Simulation summary

Task: estimate the r2SCAN result for Bi at the Σ11 (332)[1-10] symmetric tilt grain boundary of fcc Cu (Cu substitutional site, 1.1 Å off the boundary plane, 1 solute/1.20 nm²) (remark: this method missed its lab check).
Answer: dopant or impurity segregation energy, bulk Cu substitutional site as zero (negative if trapped) -0.81 eV

Q: What does optB88-vdW//rev-vdW-DF2 give for Ir(CH2CHCH2)(CO)3* → Ir(CH2CHCH2)(CO)2* + CO* on CH2CHCH2/Ir(111) (CH2CHCH2 precoverage = 3.1 nm⁻²) (in-plane cell area 1.61 nm²) (remark: the same calculation in rev-vdW-DF2 missed its lab check on clean surfaces' barriers; the clean surface's value is doubtful; it binds differently on the clean surface)?
A: The change in transition-state energy from the clean surface, with both energies relative to the gas is 1.05 eV.

Q: What does r2SCAN+rVV10 give for the reaction Si-O + NH3 → Si-NH2 + H-O of one molecule with one Si-O bond in amorphous SiOₓ with x = 1.5 (modelled as Si44O66) (at one 1.61 Å bond picked as typical, with the attacked Si bonded to 4 O, and the leaving O to 2 Si at an angle of 165° to the bond, with the molecule beside it, before it reacts) (remark: the glass is a bond-switching model; other bonds change too)?
A: The separation between the Si under attack and the departing O is 1.62 angstrom, the distance between the attacked Si and the N of the molecule is 3.41 angstrom, the separation between the incoming molecule's N and the transferred H is 1.02 angstrom and the separation between the departing oxygen and the hydrogen being transferred is 2.72 angstrom.

Q: What does r2SCAN+rVV10//rev-vdW-DF2 give for the reaction CH3OH* → CH2OH* + H* on Rh(211) precovered with 1.7 hfac per nm² (1.78 nm² cell, hfac: hexafluoroacetylacetonate) (remark: the same calculation in rev-vdW-DF2 missed its lab check on clean surfaces' barriers; the layer has a lower arrangement that the search missed; the layer rearranges into a higher form than its reference, and a lower one may exist; the search may have missed a lower arrangement of the layer; any barrier to entering the layer is left out; the slab's lower magnetic state isn't used)?
A: The apparent activation barrier, referenced to the gas-phase reactant is -0.91 eV.

Q: What does r2SCAN+rVV10 give for the reaction Si-O + NH3 → Si-NH2 + H-O of one molecule with one Si-O bond in amorphous SiO2 (low density) (one bond chosen as representative, 1.61 Å long, coordination 4 O at the attacked Si and 2 Si at the leaving O, angle at that O 146°) (remark: not checked against measurements; the glass is a bond-switching model; the starting state may be no true minimum)?
A: The pre-reaction complex (PRC) formation energy from the free gas molecule and the empty glass host is -0.44 eV.

Q: What does r2SCAN give for an added Ir atom in a-TiSi2O6 (charge state +2, ground-state site in each structural model, averaged over models) (remark: this method missed its lab check; a learned potential made the glass)?
A: The shortest Ir–X distance (X = any atom) is 1.92 angstrom.

Q: What does r2SCAN give for Si-site Mn at the symmetric tilt grain boundary with (114) boundary plane and [1-10] tilt axis in C11b MoSi2 (area per solute atom of 0.81 nm²) (remark: not checked against measurements; the host has moments that may be an artifact; the fracture surfaces are metastable)?
A: The ΔW_sep per solute atom (Rice-Wang), as-cleaved solute site, negative for embrittlement is 0.69 eV, the areal change in separation energy caused by the solute, with no solute rearrangement to other sites on the fracture surface is 0.14 J/m² and the solute segregation energy to the free surface of MoSi2, substitutional bulk reference, no migration to another surface site after cleavage (negative favours segregation) is -0.89 eV.

Q: What does PBEsol (partly with r2SCAN force constants) + T-matrix give for Mg on Ga's site in ZnInGaO4 (space group R3m) (ordered model, charge -1) (remark: not checked against measurements; the defect's scattering is probably a little low; a charged defect's resonance can depend on the cell's size; the real, disordered material conducts heat much less well)?
A: The lowest resonant phonon-scattering frequency, sharp or broad, from the scattering phase shifts is 2.5 THz.